{"formula": "silanol-terminated SiO2(101) in the α-cristobalite structure, αOH = 4.9 OH/nm² (single silanols only)", "case": "reaction Y-O-H* + HfCl4 → Y-O-HfCl3* + HCl (next cycle's ligand exchange; following O-H* + YCp3 → O-Y(C5H5)2* + CpH and then O-Y(C5H5)2* + H2O → O-Y(C5H5)(OH)* + CpH and then O-Y(C5H5)(OH)* + H2O → O-Y(OH)2* + CpH; the grafted Y is bonded to three O and one OH of the surface), periodic surface cell, 1.63 nm²", "xc": "r2SCAN+rVV10", "remark": "a surface group had already gained or lost an atom, unlike in the equation; the starting fragment isn't quite the equation's", "d(Hf-O) of the new bond, product [Å]": 1.83}
{"formula": "ligand-exchange pathway from CuCl + AlI3 to CuI + AlClI2 in the gas phase", "xc": "ωB97X-D3(BJ)", "ΔSr(T = 298 K, P = 1 bar) [J/(mol K)]": 11.3, "ΔZPVE from reactants to products [kJ/mol]": 0.8}
{"formula": "amorphous Ga-Zn oxide (Ga:Zn = 1:1)", "case": "Zn atom (with a share of the trapped electrons; neighbours O at 2.02, 2.03 and 2.47 Å; nearest metal Zn at 2.41 Å; 2.78 Å from the defect) at interstitial H (charge -1; as a hydroxyl; nearest metals Ga at 2.5 Å, Ga at 2.5 Å, Zn at 2.5 Å, Zn at 2.6 Å and Zn at 2.8 Å)", "xc": "LAK on r2SCAN geometries", "remark": "such values missed their lab check; a learned potential made the glass; metals trap two of the electrons, and in HSE06 such forms are almost never as stable as charge +1; the sign means little, as η is near 1", "C_Q (e²qQ/h) of ⁶⁷Zn [MHz]": -33.0, "EFG asymmetry parameter η": 0.93}
{"formula": "second transition state in the aqueous oxidation of the Si-Si bond of Si(GeH3)(SiH3)(OH)-SiH3 (a cluster model of SiGe) by peracetic acid", "case": "3 further explicit waters, etchant at 1 mol/L, multistep oxidation; at this point: H transfer", "xc": "B3LYP-D4/C-PCM", "r(Si–Si_leaving) [Å]": 2.359, "abs(ν_imag) [1/cm]": 228}
{"formula": "gas-phase dissociative electron attachment e⁻ + Al(nPr)Cl → AlCl⁻ + nPr", "xc": "CCSD(T)//ωB97X-D3(BJ)", "remark": "not checked against measurements", "minimum energy thermochemically required for the reaction at 0 K [eV]": 1.11}
{"formula": "ordered Hf0.5Zr0.5O2", "sg": "P-1, triclinic", "case": "nitrogen interstitial, atomically ordered alloy", "xc": "DD-RSH-CAM", "d_min(N–O), q = +3 [Å]": 1.23, "d_min(N–O), q = +2 [Å]": 1.32, "d_min(N–O), q = +1 [Å]": 1.40, "d_min(N–O), q = -1 [Å]": 1.47}
{"formula": "MnP-type NiSi", "sg": "Pnma", "case": "Au on Ni's site next to a vacancy of Ni, in the lowest form on its migration path", "xc": "PBEsol", "remark": "a rival form or path lies close; not checked against measurements", "Ω_rel [Å3]": 5.8}
{"formula": "the reaction BO* → B* + O* on Si-terminated tetragonal MoSi2(112)", "xc": "optB88-vdW//rev-vdW-DF2", "remark": "the same calculation in rev-vdW-DF2 missed its lab check; a lower path, on which other bonds change too, may exist", "reaction barrier measured from the adsorbed reactant [eV]": 1.72}
{"formula": "Ga3Hf3Nb2", "sg": "P6_3/mcm, hexagonal", "case": "r2SCAN lattice parameters and atomic positions", "xc": "r2SCAN+SOC + Boltzmann transport with a constant mean free path", "remark": "not checked against measurements", "transverse orbital magnetoresistance Δρ/ρ at Bλ = 100 T nm (averaged over three axes) [%]": 2.9, "transverse orbital magnetoresistance Δρ/ρ at Bλ = 1000 T nm (averaged over three axes) [%]": 61, "longitudinal orbital MR (three-axis average, field × mean free path = 100 T nm) [%]": 1.3, "longitudinal orbital MR (three-axis average, field × mean free path = 1000 T nm) [%]": 21}
{"formula": "tetragonal P42/nmc HfO2 with Ce substituting 3.12% of the cations", "case": "relaxed lattice parameters and positions (zero stress), one Hf31CeO64 SQS, no configurational averaging", "xc": "r2SCAN+rVV10", "remark": "this method missed its lab check; functionals disagree widely", "⟨ε^S⟩, static relative permittivity": 77.7, "smallest eigenvalue of the static εr tensor at zero strain change": 17.5, "median principal value of the static relative permittivity tensor, constant strain": 106.0, "maximum principal static dielectric constant, strain-clamped": 109.6}
{"formula": "β-Si3N4(0001) slab terminated by 6.0 NH2 and 6.0 NH per square nanometer of surface", "case": "Hf atom (in C6H18HfN3; bonded to 3 N, and to 2 N of the surface) of the adsorbed product of the step N-H* + HfCp(NMe2)3 → N-Hf(NMe2)3* + CpH, at a coverage of 0.67/nm²", "xc": "HSE06 ΔSCF on r2SCAN+rVV10 geometries", "remark": "not checked against measurements; the product may have lower forms; less sure for a transition metal in a compound", "Hf 4f7/2 core-level shift relative to Hf bonded to 3 N and 5 C in gas-phase HfCp(NMe2)3 [eV]": -1.23}
{"formula": "reaction ZrF(OH)3(g) + e⁻ → ZrF(OH)2(g) + OH⁺(g) + 2e⁻", "xc": "r2SCAN-D4//ωB97X-D3(BJ)", "remark": "not checked against measurements", "minimum energy thermochemically required for the reaction at 0 K [eV]": 18.29}
{"formula": "aqueous cleavage of the B-O bond of [B(OH)3-OSiH3]⁻ (a cluster model of borosilicate glass) by water", "case": "3 further explicit waters, in pure water, dissociative path", "xc": "r2SCAN-D4/SMD//B3LYP-D4", "remark": "this method missed its lab check", "overall free-energy barrier ΔG‡ (25 °C, largest climb from the reactants or any earlier minimum) [kJ/mol]": 34.8, "log10 of the Eyring rate constant per bond (s⁻¹) in pure water at 25 °C": 6.7}
{"formula": "Ru(PhEt) adsorbed on Ru(0001)", "case": "PhEt: ethylbenzene", "xc": "optB88-vdW//rev-vdW-DF2", "remark": "the same calculation in rev-vdW-DF2 missed its lab check", "formation energy with Ru(s), CH4(g) and H2(g) as reference states [eV]": 6.48}
{"formula": "cuprite (Cu2O)", "case": "sodium at the copper position paired with the hydrogen interstitial, charge 0, C1 but nearly Cs symmetry, local vibrational mode: the highest of 3", "xc": "r2SCAN", "mode kinetic energy fraction on the defect H": 0.98, "angle between ⟨100⟩ and the displacement of the defect H atom [°]": 16}
{"formula": "H3PO4-aided aqueous reaction of water with the SiCN model cluster Si(CH3)(OH)2-NHSiH3 that breaks the Si–N bond", "case": "3 added explicit waters, c(etchant) = 1 mol/L, along the associative path", "xc": "ωB97M-V/SMD//B3LYP-D4", "remark": "this method missed its lab check; ωB97M-V's Si-N barriers are far below those from measured etch rates", "gas-phase electronic contribution to ΔG‡ at 25 °C [kJ/mol]": -53.4, "contribution of implicit solvation to the free energy of activation at 25 °C [kJ/mol]": 17.3, "ZPE correction to the activation free energy at 25 °C [kJ/mol]": 18.9, "thermal enthalpy contribution to ΔG‡ at 25 °C [kJ/mol]": -4.0, "entropic barrier −TΔS‡ at 25 °C [kJ/mol]": 65.7}